First-principles data

At the r2SCAN+rVV10 level, Fe6 cluster adsorbed on clean AlN(10-10) (most stable configuration found, no reaction with the surface) (remark: this method missed its lab check; a larger cell may hold a lower, longer shape; the flat form isn't level) shows a binding energy per atom against isolated adatoms (positive if bound) of 0.81 eV, an energy to detach one atom as an isolated adatom of 0.76 eV, an energy per atom relative to the bulk metal of 1.35 eV, a binding energy per atom against free atoms (positive if bound) of 3.54 eV, an energy to split into adsorbed clusters of 4 and 2 atoms of 1.36 eV and an energy to split into adsorbed clusters of 3 and 3 atoms of 1.58 eV.

According to rev-vdW-DF2, the band of the antisymmetric Mo-F stretch of F bonded to Mo (one mode per cell) at the reacting site after the step MoF6 → MoF5* + F* on clean (-111) facet of m-HfO2 (cell area 1.3 nm²) (remark: such values missed their lab check in r2SCAN+rVV10; other bonds also changed, which the equation doesn't show; the product may have lower forms) has a harmonic wavenumber of 613 cm-1.

According to r2SCAN+rVV10//rev-vdW-DF2, the reaction Rh(EtCp)(cod)* → Rh(EtCp)* + cod* on Rh(211) precovered with 11.2 H per nm² (1.78 nm² cell, cod: 1,5-cyclooctadiene) (remark: the same calculation in rev-vdW-DF2 missed its lab check on clean surfaces' barriers; the barrier may be too high, as the path starts above the reactants' lowest state; a lower path, on which other bonds change too, may exist; DFT didn't follow the whole path; the slab's lower magnetic state isn't used) has an energy of the transition state relative to the gas-phase reactant of -1.49 eV.

According to r2SCAN+rVV10, 1T-ZrS2 (monolayer, free-standing), defect: In adatom has a most stable charge with Fermi level in mid gap of 1 e.

According to r2SCAN, a Fe-for-Si substitution in zinc blende GeSi (ordered model, q = -2, spin moment 4 μB) has an on-site force constant of Fe (softest direction) of 10.3 eV/Å², an on-site force constant of Fe (intermediate direction) of 10.9 eV/Å² and an on-site force constant of Fe (stiffest direction) of 10.9 eV/Å².

At the r2SCAN-D4//ωB97X-D3(BJ) level, the gas-phase dissociative ionization e⁻ + Ga(NH2)(NHtBu)2 → Ga(NH2)(NHtBu) + NHtBu⁺ (rearranged) + 2 e⁻ (remark: not checked against measurements) shows a thermochemical threshold energy at 0 K of 8.32 eV.

According to HSE06 on r2SCAN geometries, a Zn atom (bonded to 5 O at 1.97 to 2.41 Å) in amorphous mixed oxide of indium, gallium and zinc in the atomic proportions 1:1:4 (quenched structure 6, no defects) (remark: such values missed their lab check; a learned potential made the glass) has a quadrupole coupling C_Q of ⁶⁷Zn of 17.1 MHz.

According to RPBE//rev-vdW-DF2, SiH3SiH2 on Ni/Si-terminated NiSi(111) with 1.9 dmap nm⁻² preadsorbed (1.54 nm² cell, dmap: 1-dimethylamino-2-propoxide) (remark: the same calculation in rev-vdW-DF2 missed its lab check on clean surfaces; the layer has a lower arrangement that the search missed) has a formation energy (against SiH4(g) and H2(g)) of -0.18 eV.

According to HSE06+D3(BJ), V_O near the a-Al2O3/1L-WSe2 interface (site in the amorphous Al2O3 film, 5.8 Å off interface 1, CN = 4 (Al)) (remark: one site in one model; this method missed its lab check) has an isotropic Al-27 hyperfine coupling of the atom with the most spin (charge state +1) of 325.0 MHz.

According to r2SCAN on r2SCAN+rVV10 geometries, an O atom (in C5HF6O2; bonded to C, and to Mg of the surface; accepting an H bond from O; one of 2 alike) of reacted hexafluoroacetylacetone (enol) (split into C5HF6O2 (on Mg) and H (on O)) on clean MgO(100) surface (coverage = 0.71/nm2) (remark: other products may be lower) has a Bader charge of O (ground state) of -1.23 e.

At the LAK on r2SCAN geometries level, an In atom (bonded to 6 O; 3.80 Å from the defect) at an O vacancy holding one H (charge +1; as H on metal; the missing O was bonded to 2 In and 2 Zn; nearest metals Zn at 1.9 Å, In at 2.1 Å, In at 2.2 Å, Zn at 2.7 Å and Zn at 3.4 Å) in amorphous ternary oxide containing indium and zinc in a mole ratio of 1 to 2 (remark: such values missed their lab check, which had only other elements; a learned potential made the glass; includes a lasting rearrangement of the glass) shows a quadrupole coupling C_Q of ¹¹⁵In of -169 MHz.

According to HSE06 ΔSCF on r2SCAN geometries, a S antisite on the Zn site in zinc blende ZnS (charge +2, atom: S with 2 S at 1.99 to 2.13 Å, part of the defect) (remark: such values missed their lab check, which had only other elements) has a core-level S 2p binding-energy shift (relative to the perfect crystal) of 2.70 eV.

According to rev-vdW-DF2, the band of the O-H stretch of weakly hydrogen-bonded OH bonded to Hf and Si (mixed with the O-H stretch of hydrogen-bonded OH bonded to Si; one mode per cell) at the reacting site after the step O-HfCl3* + Me2NNH2 → O-HfCl2(NHNMe2)* + HCl (earlier: HfCl4 binds at O-H and loses Cl as HCl) on α-cristobalite SiO2(101) with a single-silanol density of 4.9 nm⁻² (cell area 1.6 nm²) (remark: the product may have lower forms) has a mean length of the stretching bonds of 0.981 Å.

According to rev-vdW-DF2, the reaction Rh(CH2CHCH2)(CO)2* → Rh(CH2CCH2)(CO)2* + H* on Si-terminated MnP-type RhSi(011) (axes b < a < c) precovered with 3.8 CH2CHCH2 per nm² (surface cell area 1.58 nm²) (remark: this method missed its lab check on clean surfaces' barriers; the layer has a lower arrangement that the search missed; the surface itself rearranges; the barrier may be too low, as DFT didn't follow the whole path; any barrier to entering the layer is left out) has an energy of the transition state relative to the gas-phase reactant of -0.22 eV.

At the HSE06 on r2SCAN+rVV10 geometries level, monoclinic (P21/c) ZrO2 with Sr on 6.25% of the cation sites and Nb on 12.5% of the cation sites (stress-free, one quasi-random Zr26Nb4Sr2O64 cell) (remark: not checked against measurements) shows a highest filled level relative to the polar Pca21 phase's (aligned at the anions) of -0.03 eV and a lowest empty level relative to the polar Pca21 phase's (aligned at the anions) of -0.04 eV.

According to r2SCAN, a Ru interstitial defect in diamond cubic silicon (charge state 0, 2 unpaired spins) has a distance from Ru to Si (the 4 nearest Si) of 2.44 Å, a stretching force constant between Ru and Si (the 4 nearest Si) of 4.5 eV/Å², a distance from Ru to Si (the 5th to 10th nearest Si) of 2.72 Å and a stretching force constant between Ru and Si (the 5th to 10th nearest Si) of 1.3 eV/Å².